DFT-PBEsol predicts that TiTaCo₆ [P4/mmm] ((100) biaxial strain, ε∥ = +4.5%, ε⊥ = 0) (remark: doubtful) has a net spin moment of 0.57 μB per atom.
DFT (LDA) predicts that MnNbO₄ [Cmmm] (remark: not the ground state) has a net spin moment of 0.45 μB per atom.
DFT-PBEsol predicts that KLiMoCl6 [F-43m] has a net spin moment of 0.22 μB per atom.
DFT-PBEsol predicts that Ba₂EuSi₆ [P-3m1] has a net spin moment of 0.77 μB per atom.
DFT-PBEsol predicts that HfVO₄ [Cmmm] (+3% isotropic strain within the (001) plane) has a net spin moment of 0.17 μB per atom.
DFT-PBEsol gives GdCuAl₃ [I4mm] a net spin moment of 1.40 μB per atom.
DFT-PBEsol gives Fe3In2 [R-3m] (+0.5% biaxial strain in the (0001) plane) a net spin moment of 1.17 μB per atom.
PBE+U gives Mg₂NiNb₂O₈ [C2/c] a net spin moment of 0.15 μB per atom.